formula, symmetry, system, theory, remark, result
amorphous Ni60Nb40 with one added Be atom, -, "starting positions at the largest voids, after relaxation, mean over sites", DFT (r2SCAN), not checked against measurements; a learned potential made the glass, solution energy (against bulk Be) -0.37 eV
Nb2N, P-31m, V_Nb–O complex, PBEsol on rescaled r2SCAN geometries, not checked against measurements, log10 of the vacancies per host atom needed to trap half of the O (100 °C) -16.9; log10 of the vacancies per host atom needed to trap half of the O (400 °C) -9.8; log10 of the vacancies per host atom needed to trap half of the O (800 °C) -6.5
MgO, Fm-3m, "F on O's site next to a vacancy of Mg, charge +1, spin 1, about Cs symmetry, nucleus: O with 5 Mg at 2.04 to 2.08 Å, 3.04 Å from the atom with the most spin, mean of 2 alike", r2SCAN on HSE06 geometries, "HSE06, which gave the structure, may spread the hole too far; in a test radical the isotropic part was over 25% off the all-electron value", isotropic ¹⁷O hyperfine coupling a -10.1 MHz; axial ¹⁷O hyperfine coupling b (A∥ = a + 2b) -11.1 MHz
pristine Ir(111) slab, -, "band of the C-H stretch of CH bonded to two C and Pt (2 modes per cell) at the reacting site after the step Pt(MeCp)Me3 → C9H15Pt* + H* (Pt(MeCp)Me3 dissociates at a C-H bond of the ring's methyl), 1.0 nm² surface cell", r2SCAN+rVV10, such values missed their lab check in r2SCAN+rVV10; the product may have lower forms, harmonic wavenumber of the band's lowest mode 3201 cm-1; harmonic wavenumber of the band's highest mode 3214 cm-1